Computed values

crystal & symmetry & system & theory & remark & bulk modulus B [GPa] & lab value \\
\hline
α-Sn & Fd-3m & - & vdW-DF3-opt2 & - & 38 & bulk modulus 42.6 GPa (α (diamond cubic)) \\
cubic BaSnO$_{3}$ & - & on the r2SCAN structure & AFQMC, under hydrostatic pressure & in a supercell of 10 atoms, carried to the infinite crystal by the RPA & 164 & bulk modulus 145.87 GPa (cubic, ceramic, 298 K, about 95% dense, derived from measured E and G) \\